Calculated properties

1. thermal (non-plasma) ALD of Ni on Ni(111), a Ni(EtCp)2 half-cycle followed by a N2O half-cycle, doses: 10 Pa for 2 s then 100 Pa for 10 s, with 5 s purges: a mean-field microkinetic model on rev-vdW-DF2 (worse than guessing on published processes) (remark: this model missed its lab check; may miss an oxide, with no Hubbard U; the model has no sink for the precursor's carbon, so any that stays limits growth; no sign that the precursor is stable; rests on which adsorbates are assumed to crowd each other; the precursor may go on decomposing, so the real window may end far lower; the film may be impure) maximum deposition temperature within the ALD window, scanned from 50 to 400 °C 400 °C
2. thermal TiI4/SiH3Cl ALD of TiSi2 on C54-TiSi2(131) with Si/Ti termination (a < b < c setting), doses: 10 Pa for 2 s then 100 Pa for 10 s, with 5 s purges: a mean-field microkinetic model on RPBE//rev-vdW-DF2 (worse than guessing on published processes) (remark: this model missed its lab check; some by-products' volatility is assumed; saturation is unsure, as dense layers rebuild the surface; near this end, etching may be this functional's error) maximum deposition temperature within the ALD window, scanned from 50 to 400 °C 350 °C